First-principles data

Sn2Ge4TeSe5 in No. 1 by LDA (remark: doubtful: it includes the strain energy of another functional's geometry) → mixing energy relative to SnGe2Te3 and SnGe2Se3 in the Cm structure 5.234 meV atom⁻¹